Compound	Case	Method	Remark	Result
gas-phase reaction MgCl(SH) → MgCl + SH	-	PBE0-D3(BJ)	-	d_reactant(Mg-S), leaving ligand 2.276 Å; total Mayer-Wiberg bond order to the leaving ligand 0.51; relaxed force constant of the cleaved bond, before cleavage 171 N/m; Bader charge of the leaving ligand in the reactant -0.79 e; electronic bond dissociation energy without fragment relaxation 340 kJ mol⁻¹
an O vacancy near the interface of HfO2/SiO2 on Si(001)	2.7 Å into the amorphous SiO2 from interface 2, the first interface of SiO2 with HfO2, at a site bonded to 2 Si, Fermi level at the VBM of Si, against O2 molecules	HISS	one site in one model; not checked against measurements	ΔE_f, charge state 0 5.75 eV